Computed values

BiPb$_2$Ba$_4$AsSb$_2$ in Pm by MS0 (remark: doubtful: it includes the strain energy of another functional's geometry) -> formation energy -0.81 eV/atom
magnesium cobalt manganese oxide (MgCoMn$_3$O$_8$) in P6$_3$mc by SevenNet-l3i5 (machine-learned potential) (remark: not the ground state) -> elastic constant C44 38.18 GPa, highest zone-centre vibration of the computed cell 639.8 cm⁻¹, energy of mixing from Mg2Mn3O8 and Co2Mn3O8 in the P63mc structure -1.099 meV/atom, Poisson's ratio (Hill average) 0.326, longitudinal speed of sound in a polycrystal 6.593 km/s, transverse speed of sound in a polycrystal 3.349 km/s
cadmium mercury zinc telluride (CdHgZnTe$_3$) in Pmm2 by Stillinger-Weber (force field) -> bulk modulus 46 GPa
intermetallic Ti$_6$InSn in P$\bar{6}$m2 by MACE-MPA-0 (machine-learned potential) (remark: without LO-TO splitting) -> highest zone-center phonon 198 cm-1
sodium silver bromide (NaAg$_4$Br$_5$) in I4/mmm, +1.6% (001) biaxial strain, out-of-plane dimension fixed by HSE06 hybrid DFT -> theoretical smallest direct gap 3.473 eV, energy relative to the unstrained cell 2.762 meV/atom, mean in-plane stress, positive in tension 1.044 GPa
intermetallic Co$_2$NiIn$_2$ in R3m by PBEsol+DMFT -> largest lasting moment of a d shell in the paramagnet 1.460 μB, largest instantaneous moment of a d shell 1.778 μB, mass enhancement of the quasiparticles 4.711
La$_6$Sb$_3$Se$_2$S in C2/m, uniaxial [010] strain of -3% by CHGNet 0.3.0 (machine-learned potential) -> lowest optical phonon at the zone centre (negative if imaginary) 28.42 cm⁻¹
SrBaCu2As2 in P-3m1 by HSE12 (remark: doubtful) -> theoretical band gap 0.65 eV
scandium yttrium oxide (ScYO$_4$) in Cm by revTPSS -> theoretical smallest direct gap 3.706 eV
lanthanum platinum boride (LaPt$_3$B) in P4mm by DFT-LDA -> density of states within about 0.2 eV of the Fermi level 0.128 states/eV per atom
ordered Ga$_{0.2}$Al$_{0.8}$P$_{0.2}$As$_{0.8}$ in Imm2 by GFN1-xTB (tight binding) -> bulk modulus 66 GPa
ordered Rh$_2$Ga$_{0.5}$Al$_{0.5}$Sn in Pmmm, fixed Co$_4$GaAlSn$_2$ cell by HSE06 hybrid DFT -> density of states within about 0.2 eV of the Fermi level 0.562 states/eV per atom
ScZn3GaS6 in R3m by r2SCAN+D3(BJ) -> formation energy -1.22 eV/atom
niobium nickel germanide (NbNiGe) in I4/mmm by DFT (PBEsol) -> lowest optical phonon at the zone centre (negative if imaginary) 121.2 cm⁻¹, resistivity from phonons at 300 K (in the basal plane) 47.55 μΩ cm, resistivity from phonons at 300 K (along c) 25.11 μΩ cm, electron-phonon coupling constant λ 0.251, electrons' mean free path at 300 K 4.580 nm
titanium ruthenium cobalt phosphide (TiRuCoP$_2$) in I$\bar{4}$m2 by r2SCAN meta-GGA -> density of states within about 0.2 eV of the Fermi level 0.489 states/eV per atom, Drude plasma energy (mean over directions) 4.128 eV, Drude plasma energy (in the basal plane) 3.487 eV, Drude plasma energy (along c) 5.177 eV, resistivity times mean free path, ρλ (mean over directions) 12.45 10⁻¹⁶ Ω m², resistivity times mean free path, ρλ (in the basal plane) 16.24 10⁻¹⁶ Ω m²
high-temperature hexagonal barium monoaluminate, sheared by +1.8% between the [1$\bar{1}$00] and [0001] axes by r2SCAN meta-GGA -> static dielectric constant 11.9